DFT results

## amorphous-phase InGaZnO4, O atom (bonded to 2 In and 2 Ga at 1.85 to 2.43 Å), quenched sample no. 6, free of defects
r²SCAN with semicore states results
remark: such values missed their lab check; a learned potential made the glass
¹⁷O NMR quadrupolar coupling parameter C_Q: 3.35 MHz